Q: What does GGA-PBE give for tetragonal LaC2 [I4/mmm, no. 139]?
A: The E_f is -0.16 eV/atom.
In experiments on LaC2 (I4/mmm), the formation enthalpy is -17 kcal/mol (298 K).

Q: What does r2SCAN meta-GGA give for Li2CrO3 [C2/c, no. 15]?
A: The maximum local moment m_max is 1.76 Bohr magnetons, the saturation magnetization is 0.48 T, the magnitude of the spin polarization at the Fermi level is 100 % and the min(E_non-FM) − E_FM is 10 meV per magnetic atom.

Task: estimate the r2SCAN+rVV10 result for PbMn2O3(CO3) [R-3].
Answer: E_f -1.69 eV/atom

Q: What does r2SCAN+rVV10 give for RbAuF4 [I4/mcm]?
A: The E_f is -1.96 eV/atom.

Q: What does r2SCAN+D4 give for S2O3Cl4 [P-1, no. 2]?
A: The crystal density is 2.26 g/cm3 and the energy above the convex hull of competing phases is 67 meV atom⁻¹.

Q: What does GGA-PBEsol give for Li2EuNbO2N2 [Fmm2, no. 42]?
A: The calculated gap between the non-4f bands in the Hubbard-I approximation is 2.7 eV.

Q: What does GGA-PBE give for Ta2Co [I4/mcm]?
A: The crystal density is 14.96 g/cm3, the energy above the convex hull of competing phases is -67 meV atom⁻¹, the energy of cohesion is 7.35 eV/atom and the DOS at E_F is 0.82 per eV per atom.

Q: What does r2SCAN meta-GGA give for Mn6RuOs [R-3m, no. 166]?
A: The maximum local moment m_max is 3.73 Bohr magnetons, the saturation magnetization is 0.85 T and the magnitude of the spin polarization at the Fermi level is 14 %.